DFT results

According to a thermal average over PBEsol's bands (fitted to HSE06's, with spin-orbit coupling), zinc-blende ZnSe (F-43m) has a hole transport effective mass m*σ from HSE06 bands of 0.664 m_0. At the a thermal average over PBEsol's bands (fitted to HSE06's, with spin-orbit coupling) level, Ba2AuBi (Fm-3m) (carriers: holes) shows a hole transport effective mass m*σ from HSE06 bands of 0.202 m_0. At the a thermal average over PBEsol's bands (fitted to HSE06's, with spin-orbit coupling) level, KLiTe (P-6m2) (carriers: holes) shows a hole transport effective mass m*σ from HSE06 bands of 0.724 m_0. According to a thermal average over PBEsol's bands (fitted to HSE06's), WB2Se3S (P3m1) has a hole transport effective mass m*σ from HSE06 bands of 0.670 m_0.